First-principles data

With r2SCAN+rVV10, we obtain for the reaction Si-H + CH3OH → Si-OCH3 + H2 of one molecule with one Si-H bond in hydrogenated amorphous Si network (H₁₂Si₁₀₈) in which 10% of the atoms are H (at one 1.49 Å bond picked as typical, with the attacked Si bonded to 1 H and 3 Si, and the leaving H to 1 Si) (remark: barely checked against measurements; a learned potential made the glass; probably about 0.2 eV too low, to judge by coupled cluster on molecules) an activation barrier ΔE‡ referenced to the molecule's most stable precursor state at the bond of 2.24 eV.

Calculations on the reaction Ir(cyclo[CCH2CH2CHCHCH2CH2CH])(MeCp)* → Ir(MeCp)* + cyclo[CCH2CH2CHCHCH2CH2CH]* on Ir(111) precovered with 3.7 N per nm² (1.61 nm² cell) with RPBE//rev-vdW-DF2 (remark: DFT didn't follow the whole path) yield a reverse activation barrier from the separately adsorbed products of 2.63 eV.

With DFT-r2SCAN, we obtain for interstitial O near the interface of SiO2 on 4H-SiC(1-100) (4.7 Å into the amorphous SiO2 from interface 2, bonded to 1 O + 1 Si at charge 0, bonded to 2 Si at charge -2) (remark: one site in one model; shallow levels aren't counted) an equilibrium charge state for E_F = E_VBM of 4H-SiC of 0.00 e and a stable charge state at the CBM of 4H-SiC of -2 e.

Calculations on gaseous ZrCl2(OH) (name: dichloro(hydroxo)zirconium) with binary-encounter-Bethe (BEB) theory on G0W0 levels//ωB97X-D3(BJ) (remark: not checked against measurements) yield a k_iz (Maxwellian, T_e = 2 eV) of 5.2e-16 m³/s, a k_iz (Maxwellian, T_e = 3 eV) of 3.6e-15 m³/s, a k_iz (Maxwellian, T_e = 5 eV) of 2.1e-14 m³/s and a k_iz (Maxwellian, T_e = 10 eV) of 1e-13 m³/s.

With PW6B95-D3(BJ)//ωB97X-D3(BJ) (ωB97X-V for some structures), we obtain for the product complex of the vapor-phase ligand redistribution WOF₄ + Ga(CH₃)₃ → WO(CH₃)F₃ + Ga(CH₃)₂F (singlet) (remark: not checked against measurements) a H(298 K) − ΣH(free reactants, 298 K) of -96.1 kJ/mol.

With r2SCAN+rVV10, we obtain for the reaction O-H* + WF6 → O-WF5* + HF (first ligand exchange) on chlorinated α-Al₂O₃(0001) (5.1 nm⁻² terminal Cl, 5.1 nm⁻² bridging OH) (1.37 nm² cell) (remark: not checked against measurements) a net energy change from isolated reactants to isolated products at the most favorable site examined of 1.32 eV.

With LAK on r2SCAN geometries, we obtain for an O atom (bonded to 4 In; 2.87 Å from the defect) at an O vacancy (charge +2; the missing O was bonded to 3 In; nearest metals In at 2.3 Å, In at 2.5 Å, In at 2.8 Å, In at 3.2 Å and In at 3.2 Å) in amorphous indium zinc oxide with an atomic In:Zn ratio of 5:1 (remark: such values missed their lab check; a learned potential made the glass) a ¹⁷O quadrupole coupling constant (C_Q) of 2.15 MHz.

Calculations on polar orthorhombic (Pca21) HfO2 with Ho on 6.25% of the cation sites and compensating vacancies on 1.56% of the O sites (stress-free, one quasi-random Hf30Ho2O63 cell) with r2SCAN+rVV10 (remark: not checked against measurements) yield a tr(ε_∞)/3 of 4.68.

Calculations on the etch step CH3Cl(g) → CH3 (near the surface, with no covalent bond to it) + Cl (on 3 Mo) (CH3Cl breaking its C-Cl bond) on MoS₂ monolayer missing one top S in every 16 (1.40 nm² cell) with transition-state theory on RPBE//r2SCAN+rVV10 (remark: not checked against measurements) yield a decadic logarithm of the barrier-crossing frequency per vacant site in s⁻¹ from the gas at 1 Torr and 25 °C of -23.1, a decadic logarithm of the barrier-crossing frequency per vacant site in s⁻¹ from the gas at 1 Torr and 250 °C of -12.1 and a decadic logarithm of the barrier-crossing frequency per vacant site in s⁻¹ from the gas at 1 Torr and 600 °C of -6.0.

Calculations on an O atom (bonded to 1 In, 2 Ga and 1 Zn; 3.08 Å from the defect) at an O vacancy (charge 0; the missing O was bonded to 1 In and 3 Ga; nearest metals Ga at 1.5 Å, Ga at 2.0 Å, Ga at 2.4 Å, In at 2.5 Å and Ga at 3.2 Å) in amorphous phase of In-Ga-Zn-O with 1:4:1 cation stoichiometry with DFT-r2SCAN (remark: not checked against measurements; a learned potential made the glass; with the core hole its sign may differ) yield an initial-state oxygen 1s core-electron binding energy minus its mean value in the film without defects of -0.21 eV and an initial-state contribution to the O 1s binding energy shift, referenced to the same atom with no defect present of -0.32 eV.

Calculations on a gain peak (mostly the scissor of NH2 bonded to Si; the higher in wavenumber of 2 such) in the infrared difference spectrum (after less before, reacting groups only, field normal to the surface, 20 cm-1 line width) of the step N-H* + HfBr4 → N-HfBr3* + HBr on β-Si3N4(0001) with 6.0 NH2 and 6.0 NH per nm² (1.5 nm² cell) with r2SCAN+rVV10 (remark: such values missed their lab check in r2SCAN+rVV10; the product may have lower forms) yield a harmonic frequency of 1579 cm^-1.

With HISS, we obtain for N at the S position in 2H-tungsten disulfide (No. 194) (net spin 1 μB at charge 0 and 0 μB at charge -1) (remark: such values missed their lab check) a relaxation energy in charge state 0, from the equilibrium geometry of charge state -1 of 0.02 eV, a Huang–Rhys factor for lattice relaxation after the charge-state change -1 → 0, evaluated in charge state 0 of 0.95, an effective phonon energy at charge 0, 0/-1 configuration coordinate of 23 meV, a relaxation energy in charge state -1, from the equilibrium geometry of charge state 0 of 0.02 eV, a Huang–Rhys factor for lattice relaxation after the charge-state change 0 → -1, evaluated in charge state -1 of 1.0 and an effective phonon energy at charge -1, 0/-1 configuration coordinate of 23 meV.